Simulation summary

compound  system  functional  remark  log10 of the equilibrium fractional coverage by the intact molecule at 250 °C, ignoring reactions
a-SiO$_{2}$ with an OH site density of 4.1 sites/nm²  tetrakis(dimethylamido)hafnium adsorbed on a full inhibitor layer of butylphosphonic acid (bound by BuPO3H2 + OH* → PC4H10O3* + H2O; 3.4 per nm²), less one molecule per cell,, surface cell area 1.45 nm², p = 10 Pa  transition-state theory on r2SCAN+rVV10  not checked against measurements; one patch of a glass that a learned potential made; the slab has a lower form; with estimated vibrations  -6.0